First-principles data

r²SCAN on HSE06 geometries run on diamond cubic Si (Fd-3m), interstitial Re, charge 0, spin 1/2, about D2 symmetry, nucleus: Si with 4 Si at 2.35 to 2.39 Å and 1 Re at 2.72 Å, 2.72 Å from the atom with the most spin, mean of 2 alike, the higher in isotropic coupling's size of 2 such (remark: sensitive to the k-mesh; rough, as it's sensitive to the k-mesh; the isotropic part lacks core polarization) finished: isotropic hyperfine interaction with the ²⁹Si nucleus = 21.3 MHz, anisotropic ²⁹Si hyperfine constant b (A∥ = a + 2b) = -0.84 MHz
HSE06 hybrid DFT run on 4H-SiC, Ti replacing Si complexed with a Si vacancy (TiSi–VSi), 4H polytype, charge -2, spin 1, on the hexagonal site of Si and the quasi-cubic site of Si, about Cs symmetry, nucleus: Si with 4 C at 1.84 to 1.90 Å, 3.7 Å from the atom with the most spin, mean of 2 alike (remark: the isotropic part lacks core polarization) finished: isotropic hyperfine interaction with the ²⁹Si nucleus = 11.7 MHz, anisotropic ²⁹Si hyperfine constant b (A∥ = a + 2b) = -0.42 MHz
DD-PBE0 on HSE06 geometries run on β-Si3N4, Zr replacing Si (ZrSi), charge -1, spin 1/2, about Cs symmetry, nucleus: Si with 4 N at 1.67 to 1.74 Å, 3.25 Å from the atom with the most spin (remark: the isotropic part lacks core polarization) finished: isotropic hyperfine interaction with the ²⁹Si nucleus = -20.8 MHz, anisotropic ²⁹Si hyperfine constant b (A∥ = a + 2b) = -1.37 MHz
HSE06 hybrid DFT run on alpha-quartz SiO2 (P3221), B on Si's site, charge 0, spin 1/2, about C1 symmetry, nucleus: Si with 4 O at 1.61 to 1.62 Å, 3.54 Å from the atom with the most spin (remark: the isotropic part lacks core polarization) finished: isotropic hyperfine interaction with the ²⁹Si nucleus = 1.69 MHz, anisotropic ²⁹Si hyperfine constant b (A∥ = a + 2b) = -0.42 MHz